Q: What does PET-OMat-S (machine-learned potential) give for Y4Ru3Pd (P4/mmm)?
A: The ΔHf is -0.5 eV/atom.